Calculated properties

GGA-PBEsol gives a (10-10)-oriented La3CoAl3Sn2 surface (space group P-62m) (6.4-Å-thick slab) (remark: doubtful) a density of states within about 0.2 eV of the Fermi level of 0.788 states/eV per atom. r²SCAN gives SrZn2InGa (space group I4mm) a density of states within about 0.2 eV of the Fermi level of 0.320 states/eV per atom. SG4 gives In5NAs3Sb (space group R3m) a density of states within about 0.2 eV of the Fermi level of 0.098 states/eV per atom. r²SCAN gives a (100)-oriented Ag4Al5 surface (space group I4/mmm) (17.1-Å-thick slab) (remark: doubtful) a density of states within about 0.2 eV of the Fermi level of 0.340 states/eV per atom. HSE gives a (010)-oriented Sc5ZrRh6 surface (space group Cmmm) (20.2-Å-thick slab) a density of states within about 0.2 eV of the Fermi level of 0.460 states/eV per atom. r2SCAN-L predicts that MoPtPd (space group Imm2) has a density of states within about 0.2 eV of the Fermi level of 0.679 states/eV per atom and a mean Fermi velocity of 4.598 10⁵ m/s. r2SCAN+SOC predicts that a (11-20)-oriented MgZnIn surface (space group P-6m2) (9.3-Å-thick slab) (remark: doubtful) has a density of states within about 0.2 eV of the Fermi level of 0.438 states/eV per atom. r2SCAN+rVV10 predicts that a (11-20)-oriented BaNiGe2 surface (space group R-3m) (8.1-Å-thick slab) has a density of states within about 0.2 eV of the Fermi level of 0.628 states/eV per atom. r²SCAN gives the (100) surface of IrCoNi2Al4 (space group I4mm) (8.0 Å film) a density of states within about 0.2 eV of the Fermi level of 0.523 states/eV per atom. optPBE-vdW predicts that a slab cut parallel to the (100) plane of Pd2Au2Bi (approximately 14 Å thick, indexed in the ordered unit cell, with Ag on the outermost Au sites) has a density of states within about 0.2 eV of the Fermi level of 0.496 states/eV per atom. r2SCAN+D3(BJ) predicts that a (100)-oriented Sc2Cu2Zn3 surface (space group C2/m) (8.3-Å-thick slab) has a density of states within about 0.2 eV of the Fermi level of 0.703 states/eV per atom. HSE12s gives the (100) surface of BaGa2Ge2 (space group I4/mmm) (8.9 Å film) a density of states within about 0.2 eV of the Fermi level of 0.318 states/eV per atom. r2SCAN+SOC predicts that V2Ru2Ga (space group Cmcm) has a density of states within about 0.2 eV of the Fermi level of 0.442 states/eV per atom. WC predicts that a (110)-oriented Ti3MnPd4 surface (space group P4/mmm) (10.9-Å-thick slab) has a density of states within about 0.2 eV of the Fermi level of 0.808 states/eV per atom, a spin polarisation near the Fermi level of -19.25 % and a largest spin moment on one atom of 2.393 μB. HSE predicts that a (110)-oriented SrSc4Zn5 surface (space group P4/mmm) (4.8-Å-thick slab) has a density of states within about 0.2 eV of the Fermi level of 0.757 states/eV per atom. GGA-PBEsol gives a (100)-oriented PtAu3In2 surface (space group C2/m) (6.3-Å-thick slab) a density of states within about 0.2 eV of the Fermi level of 0.435 states/eV per atom. HSE predicts that a slab cut parallel to the (001) plane of Ni4Au2Sn7 (approximately 8 Å thick, indexed in the ordered unit cell, with Si on the outermost Sn sites) has a density of states within about 0.2 eV of the Fermi level of 0.419 states/eV per atom. r²SCAN gives LaFe2PN (space group Cmcm) a density of states within about 0.2 eV of the Fermi level of 0.655 states/eV per atom. SG4 predicts that the (10-10) surface of Zr2MoB6 (space group P6/mmm) (4.6 Å film) has a density of states within about 0.2 eV of the Fermi level of 0.489 states/eV per atom. r²SCAN predicts that a (11-20)-oriented LaRhGa surface (space group P6_3/mmc) (8.7-Å-thick slab) has a density of states within about 0.2 eV of the Fermi level of 0.699 states/eV per atom. r2SCAN+SOC gives a (101)-oriented Zr4AuAs surface (space group P4/mcc) (8.4-Å-thick slab) a density of states within about 0.2 eV of the Fermi level of 0.923 states/eV per atom. HSE03+SOC predicts that a (100)-oriented Li2HgHF6 surface (space group C2/m) (8.4-Å-thick slab) has a density of states within about 0.2 eV of the Fermi level of 0.344 states/eV per atom. HSE predicts that the (11-20) surface of Ti4AuGaC2 (space group P-6m2) (4.6 Å film) has a density of states within about 0.2 eV of the Fermi level of 0.532 states/eV per atom. r2SCAN+rVV10 predicts that a (110)-oriented ZrIrGa2 surface (space group Cmcm) (7.7-Å-thick slab) has a density of states within about 0.2 eV of the Fermi level of 0.466 states/eV per atom.